Simulation summary

We ran RPBE//r2SCAN+rVV10 on the reaction Cd* + F* + CH4(g) → Cd(CH3)* + HF(g) at a top Cd atom (originally bonded to 7 F) on CdF2(111) (1.50 nm² cell) (remark: not checked against measurements; a state may be metastable) and found that its ligand-uptake reaction energy is 2.04 eV.

We ran ωB97M-V//r2SCAN+rVV10 on the reaction Al(PMe3)* + PMe3(g) → Al(PMe3)2* at a top Al atom (originally bonded to 4 F and 2 O) on amorphous AlOF (in a rebuilt form of the surface, 1.39 nm² cell) (remark: not checked against measurements; a state may be metastable; one site of one small amorphous model) and found that its ligand-uptake reaction energy is 0.24 eV.

When the reaction Zr* + F* + Hacac(g) → Zr(acac)* + HF(g) at the added Zr atom (originally bonded to 6 F) on β-ZrF4(100) plus one ZrF4 formula unit (surface unit cell of 1.54 nm²) is calculated with r2SCAN+rVV10 (remark: not checked against measurements), the ligand-uptake reaction energy is -0.85 eV.

When the reaction In* + CH3OH(g) → In(OCH3)* + H* (on O) at a top In atom (originally bonded to 5 O) on clean In2O3(111), bixbyite (D5_3) structure (surface unit cell of 1.78 nm²) is calculated with r2SCAN+rVV10 (remark: not checked against measurements; a state may be metastable), the ligand-uptake reaction energy is -0.74 eV.

When the reaction Zn* + F* + iPrOH(g) → Zn(OiPr)* + HF(g) at a top Zn atom (originally bonded to 4 F and 1 O) on fluorinated ZnO(10-10) in the wurtzite structure, 11.9×10¹⁴ F/cm² (surface unit cell of 1.34 nm²) is calculated with r2SCAN+rVV10 (remark: not checked against measurements; the surface is metastable, as it has a lower form), the ligand-uptake reaction energy is -0.30 eV.

When the reaction Ga(CH3)* + F* + CH4(g) → Ga(CH3)2* + HF(g) at a top Ga atom (originally bonded to 3 F and 2 O) on fluorinated β-Ga2O3(010), with 11.6 F per nm² (1.37 nm² cell) is calculated with HSE06-D3(BJ)//r2SCAN+rVV10 (remark: not checked against measurements; a state may be metastable; the surface is metastable, as it has a lower form), the ligand-uptake reaction energy is 1.94 eV.

When the reaction Sr* + F* + Si(CH3)3(OCH3)(g) → Sr(OCH3)* + SiF(CH3)3(g) at a top Sr atom (originally bonded to 7 F) on SrF2(111) (surface unit cell of 1.29 nm²) is calculated with r2SCAN+rVV10 (remark: not checked against measurements), the ligand-uptake reaction energy is 0.35 eV.

We ran ωB97M-V//r2SCAN+rVV10 on the reaction Si* + F* + SiH4(g) → SiH* + SiH3F(g) at a top Si atom (originally bonded to 3 N and 1 F) on β-Si3N4(0001) slab whose surface carries 6.0 F atoms and 6.0 NH species per nm² (surface unit cell of 1.50 nm²) (remark: not checked against measurements) and found that its ligand-uptake reaction energy is 0.39 eV.

When the reaction Al(NMe3)* + NMe3(g) → Al(NMe3)2* at a top Al atom (originally bonded to 5 F) on fivefold-coordinated site on the α-AlF3 (01-12) surface (surface unit cell of 1.92 nm²) is calculated with rev-vdW-DF2//r2SCAN+rVV10 (remark: not checked against measurements; a state may be metastable), the ligand-uptake reaction energy is 0.97 eV.

We ran r2SCAN+rVV10 on the reaction Al(HCOO)* + HCOOH(g) → Al(HCOO)2* + H* (on O) at a top Al atom (originally bonded to 3 O) on clean (0001) facet of α-Al2O3 (surface unit cell of 1.37 nm²) (remark: not checked against measurements) and found that its ligand-uptake reaction energy is -3.55 eV.

When the reaction Ni(THF)* + THF(g) → Ni(THF)2* at a top Ni atom (originally bonded to 5 Cl) on NiCl2(10-14) (surface unit cell of 1.44 nm²) is calculated with r2SCAN+rVV10 (remark: not checked against measurements), the ligand-uptake reaction energy is 0.01 eV.

When the reaction In* + F* + HI(g) → InI* + HF(g) at a top In atom (originally bonded to 6 F) on InF3(01-12) (surface unit cell of 1.17 nm²) is calculated with r2SCAN+rVV10 (remark: not checked against measurements), the ligand-uptake reaction energy is -0.60 eV.

When the reaction ZrI* + F* + HI(g) → ZrI2* + HF(g) at a top Zr atom (originally bonded to 6 F) on (100)-oriented β-ZrF4 surface (surface unit cell of 1.54 nm²) is calculated with rev-vdW-DF2//r2SCAN+rVV10 (remark: not checked against measurements), the ligand-uptake reaction energy is 0.54 eV.

We ran ωB97M-V//r2SCAN+rVV10 on the reaction HfH2* + F* + H2(g) → HfH3* + HF(g) at a top Hf atom (originally bonded to 5 F and 1 O) on a-HfO2 surface, F surface density 6.7 nm⁻² (surface unit cell of 1.19 nm²) (remark: not checked against measurements; one patch of a glass that a learned potential made; the surface is metastable, as it has a lower form) and found that its ligand-uptake reaction energy is 2.04 eV.

We ran RPBE//r2SCAN+rVV10 on the reaction La* + F* + HNMe2(g) → La(NMe2)* + HF(g) at a top La atom (originally bonded to 9 F) on LaF3(0001) (surface unit cell of 1.33 nm²) (remark: not checked against measurements) and found that its ligand-uptake reaction energy is 2.24 eV.

We ran r2SCAN+rVV10 on the reaction Al* + F* + Hhfac(g) → Al(hfac)* + HF(g) at a top Al atom (originally bonded to 3 N and 3 F) on AlN(0001), with three F for every four top Al atoms (1.33 nm² cell) (remark: not checked against measurements; the polar slab has an unscreened field) and found that its ligand-uptake reaction energy is -1.75 eV.